DFT results

Calculations on an unsupported (001) nanosheet comprising 6 cationic layers of m-ZrO₂ (P21/c) (HCl coverage of 1 per 27 Å² on each side) with LDA on r2SCAN+rVV10 geometries (remark: not checked against measurements) yield a surface formation energy (mean of both faces, relative to the crystal and free HCl at 0 K) of 0.45 J/m^2, an E_rel w.r.t. monoclinic P21/c bulk and HCl(g) at 0 K of 124.8 meV per cation and an adsorption energy per HCl relative to the bare film (negative if favorable) of -2.333 eV.
Calculations on an unsupported (110) nanosheet comprising 8 cationic layers of m-HfO₂ (P21/c) (2 Cl in place of one O, substitution density 1 per 38 Å² on each surface) with r2SCAN+rVV10 (remark: not checked against measurements) yield a surface formation energy (mean of both faces, relative to the crystal and free HCl and H2O at 0 K) of 0.88 J/m^2, an excess energy over the bulk monoclinic (P21/c) polymorph and free HCl and H₂O molecules at 0 K of 259.2 meV per cation, a substitution energy per O replaced with 2 Cl, relative to the clean slab, with HCl as reactant and H₂O as by-product (negative if exothermic) of -2.419 eV, a magnitude of the vacuum-level offset between the two faces of 0.00 eV and a change in ionization potential relative to the bare film (from the bulk VBM, averaged over both surfaces) of 2.67 eV.